First-principles data

Compound; Space group; System; Functional; Result; measured
PbTiO₂Te; I4mm; at 20 GPa; PET-OMAD-S (machine-learned potential); volume per atom 14.6 Å3/atom; -
PdWS4; Imma; -; PET-OMat-S (machine-learned potential); bulk modulus 40 GPa; -
LiNbO3-type MgSiO₃; -; -1.2% biaxial strain in the (0001) plane; DFT (PBE); εs 12.9; unstrained MgSiO3 (phase not stated): static permittivity 6 (ceramic, at 1 MHz)
NbTi₃Si₂Ge₂; Pmmm; -2% uniaxial strain along [001]; PET-OMAD-S (machine-learned potential); volume per atom 15.2 Å3/atom; -